DFT results

r2SCAN run on PdAg8Au3 (space group P2/m) finished: elastic tensor component C46 = -13.2 GPa